| Crystal | Case | Functional | Remark | Result |
|---|---|---|---|---|
| a-SiO2 (4.1 OH/nm²) | reaction O-H* + SiPh(OMe)3 → O-SiPh(OMe)2* + MeOH (SiPh(OMe)3 = trimethoxy(phenyl)silane), 1.45 nm² cell | r²SCAN+rVV10 | one patch of a glass that a learned potential made; the slab has a lower form | dTS(H–O) of the bond formed in the reaction 1.09 Å; dTS(Si–O) of the bond formed in the reaction 2.07 Å; O–H separation at the saddle point for the bond that breaks 1.34 Å; Si–O separation at the saddle point for the bond that breaks 1.77 Å; lower bound on the imaginary frequency along the reaction coordinate at the transition state 511 1/cm; ΔE_ZPE of the transition state with respect to the isolated reactants 0.03 eV |
| a-Al2O3 (7.2 OH/nm²) | reaction CF3COOH → O2CCF3* + H*, 1.11 nm² cell | r²SCAN+rVV10 | one patch of a glass that a learned potential made; other bonds change too; the slab has a lower form | dTS(H–O) of the bond formed in the reaction 1.17 Å; dTS(O–Al) of the bond formed in the reaction 1.92 Å; O–H separation at the saddle point for the bond that breaks 1.26 Å; lower bound on the imaginary frequency along the reaction coordinate at the transition state 192 1/cm |